Formula & Space group & System & Theory & Theoretical energy band gap [eV] \\
\hline
tetragonal Hg$_2$ClI & I4mm & +2% [110] uniaxial strain & LDA (VWN) & 1.67 \\
SrCaZr2O6 & Cmmm & - & PBE+U & 3.27 \\